Calculated properties

Formula	Symmetry	Case	Theory	Remark	Result
Cs$_{2}$K$_{2}$OsO$_{4}$	No. 12	$\mathrm{In_{Os}}$ center, site fraction 1/4	DFT (PBEsol)	-	total spin moment m$_{s}$ of the cell 5 μB; maximum atom-resolved spin moment 0.760 μB
ZrNbSb	No. 62	$\mathrm{V_{Nb}}^{0}$ center, 24-atom host supercell	r2SCAN meta-GGA	-	electronic density of states near the Fermi level (within about 0.4 eV) 0.472 states/eV per atom
(11$\bar{2}$0) Ag$_{6}$Cu surface	No. 148	thickness t = 3.7 Å	r2SCAN+rVV10	-	E$_{surf}$ 1.37 J m-2
TiIr	-	(010) film, about 8 Å thick ({110} on the underlying tetragonal axes), with Pt for the outermost Ir	DFT-LDA	-	calculated E$_{g}$ 0.00 eV
ordered RhPSe$_{0.5}$S$_{0.5}$	No. 4	-	DFT (PBEsol)	-	E$_{form}$ -0.75 eV/atom
(100) MgLa$_{2}$SiO$_{6}$ surface	No. 87	thickness t = 8.0 Å	HSE06 hybrid DFT	-	calculated E$_{g}$ (direct) 5.464 eV
Hf2WCr3	R-3m	-	HSE06 hybrid DFT	-	E$_{form}$ 0.49 eV/atom
YIrSn	Pnma	Pt substituting for Ir, 1 in 8	r2SCAN meta-GGA	-	a-axis lattice constant 7.037 Å; lattice parameter b 4.550 Å; unit-cell parameter c 7.983 Å; doped-site bond distance d$_{avg}$, averaged over the 9 nearest neighbours 2.966 Å; ΔV$_{atom}$/V$_{atom}$ 0.458 %
In$_{3}$As$_{2}$Sb	No. 36	-	HSE06 hybrid DFT	-	calculated max. energy gap near E$_{F}$ 0.228 eV; calculated energy gap between occupied and unoccupied states 0.228 eV
Ni3ZnSi2	P6/mmm	neutral Si vacancy, 36-atom cell, from the pure elements	r2SCAN meta-GGA	-	formation energy E$_{f}$ 2.77 eV
Pt$_{7}$SbS$_{8}$	No. 5	close dopant pair	GFN1-xTB (tight binding)	-	E$_{int}$ of the pair (< 0 for attraction) -0.216 eV
La2FeGe4	Amm2	-	DFT (PBEsol)	-	electronic density of states near the Fermi level (within about 0.2 eV) 0.653 states/eV per atom; spin polarization P close to the Fermi level -22.74 %; G$_{Hill}$ 47.68 GPa; Young's modulus (Voigt–Reuss–Hill average) 118.8 GPa; maximum atom-resolved spin moment 1.417 μB; ν$_{VRH}$ 0.246
PtSe2	R-3m	sheet, 3 layers	HSE12s	-	EA 4.58 eV
(110) Pb$_{2}$HgF$_{6}$ surface	No. 71	thickness t = 10.0 Å	DFT (PBEsol)	-	IP 6.88 eV
(110) SrY$_{3}$In$_{2}$ surface	No. 26	thickness t = 9.3 Å	HSE06 hybrid DFT	doubtful: it includes the strain energy of another functional's geometry	E$_{surf}$ 1.03 J m-2
O3-NaTiS$_{2}$	No. 166	$\mathrm{H_{i}}^{0}$ center, relative to the pure elements, supercell of 28 atoms	r2SCAN meta-GGA	-	formation energy E$_{f}$ 1.13 eV
(100) La$_{2}$OSe$_{2}$ surface	No. 36	thickness t = 8.3 Å	r2SCAN meta-GGA	-	E$_{surf}$ 0.85 J m-2
CoCuC$_{8}$N$_{12}$	No. 65	-	HSEsol	not the ground state; doubtful: it includes the strain energy of another functional's geometry	mixing energy relative to CuC$_{4}$N$_{6}$ and CoC$_{4}$N$_{6}$ in the P42/mnm structure 14.24 meV/atom
La$_{3}$Fe$_{2}$Cu$_{2}$Si$_{4}$	No. 71	$\mathrm{B_{i}}^{0}$ center, 33-atom host supercell	r2SCAN meta-GGA	-	electronic density of states near the Fermi level (within about 0.4 eV) 0.580 states/eV per atom
MgMnSn	No. 129	$\mathrm{Ca_{Mg}}$ center, site fraction 1/8	HSEsol	-	electronic density of states near the Fermi level (within about 0.4 eV) 0.281 states/eV per atom; spin polarization P close to the Fermi level -19.08 %; total spin moment m$_{s}$ of the cell 33.68 μB; maximum atom-resolved spin moment 4.362 μB
Li2HgSiSe4	I-42m	(100) surface, 14.3 Å film	r2SCAN+rVV10	-	EA 4.15 eV
(111) Fe$_{2}$Rh$_{6}$B surface	No. 225	thickness t = 8.9 Å	HSE06 hybrid DFT	doubtful	E$_{vac}$ − E$_{F}$ 4.58 eV
RuPt8	I4/mmm	-	DFT (PBEsol)	-	V/N 14.8 A^3/atom
(101) ScTi$_{2}$Fe$_{3}$ surface	No. 123	thickness t = 11.2 Å	r2SCAN meta-GGA	doubtful	E$_{surf}$ 2.00 J m-2